First-principles data

We ran transition-state theory on HSE06-D3(BJ)//r²SCAN+rVV10 on the reaction O-H* + TaCl5 → O-TaCl4* + HCl on amorphous SiO2 with 4.1 OH per nm² (1.45 nm² cell, gas at 10 Pa) (remark: not checked against measurements; one patch of a glass that a learned potential made; the slab has a lower form) and found that its log10 k in s⁻¹ for the product desorption step at 250 °C is 13.0.